crystal & symmetry & functional & result \\
\hline
I-AuBr & - & r2SCAN+rVV10 & mn* parallel to the (001) plane 0.22 m_0; conduction-band effective mass along c 0.18 m_0 \\
K2Mg2BiSb & P4mm & r2SCAN+rVV10 & mn* parallel to the (001) plane 0.14 m_0; conduction-band effective mass along c 0.16 m_0 \\
LiCuPuSe3 & #63 & r²SCAN & conduction-band effective mass along a 4.8 m_0; conduction-band effective mass along c 16 m_0 \\
GeTe2 & #43 & r2SCAN+rVV10 & conduction-band effective mass along a 0.68 m_0; effective mass of electrons along the crystallographic b axis 0.92 m_0; conduction-band effective mass along c 1.6 m_0 \\
RaPtO3 & P63mc & r²SCAN & mn* parallel to the (001) plane 2.8 m_0; conduction-band effective mass along c 0.87 m_0 \\
BiGaO3 & Cm & r²SCAN & effective mass of electrons at an angle of 2° to the normal of the ab plane 0.44 m_0; effective electron mass m*e (⊥ to that direction) 0.38 m_0 \\
CeGaSe2 & #11 & r²SCAN & effective mass of electrons along the crystallographic b axis 5.7 m_0; electron effective mass at 6° from the c axis 7.8 m_0; effective mass of conduction electrons along a direction inclined 6° to the reciprocal lattice vector a* 23 m_0 \\
MgPa2O6 & #58 & r²SCAN & conduction-band effective mass along a 16 m_0; conduction-band effective mass along c 35 m_0; effective mass of electrons along the crystallographic b axis 40 m_0 \\
RbCaCoCl5 & #15 & r2SCAN+U+rVV10 & effective mass of electrons along the crystallographic b axis 12 m_0; effective mass of conduction electrons along a direction inclined 18° to the reciprocal lattice vector a* 17 m_0; electron effective mass at 18° from the c axis 33 m_0 \\
C6H16I2N2Pt & #15 & r2SCAN+rVV10 & electron m* at 13° relative to [101] 0.84 m_0; effective mass of electrons along the crystallographic b axis 1.2 m_0; electron m* at 3° relative to [10−1] 11 m_0 \\
CaCr2O4 & #59 & r2SCAN+U & conduction-band effective mass along a 1.7 m_0; conduction-band effective mass along c 3.5 m_0; effective mass of electrons along the crystallographic b axis 41 m_0 \\
Ba3SrPu2O9 & #12 & r²SCAN & effective mass of electrons along the crystallographic b axis 30 m_0; electron effective mass along a direction 2° from [100] 35 m_0 \\
SrAg2CoF8 & P1 & r2SCAN+U & electron effective mass at 3° from the c axis 2.6 m_0; effective mass of conduction electrons along a direction inclined 9° to the reciprocal lattice vector a* 18 m_0 \\
YTiSbO6 & #163 & r²SCAN & mn* parallel to the (001) plane 1.2 m_0; conduction-band effective mass along c 48 m_0 \\
Rb2Li2PbO4 & C2/m & r²SCAN & effective mass of electrons along the crystallographic b axis 0.43 m_0; electron effective mass along a direction 4° from [100] 0.47 m_0; effective mass of electrons at an angle of 4° to the normal of the ab plane 0.62 m_0 \\
Dy3WO6(BO3) & #173 & r²SCAN & mn* parallel to the (001) plane 3.9 m_0; conduction-band effective mass along c 1.6 m_0 \\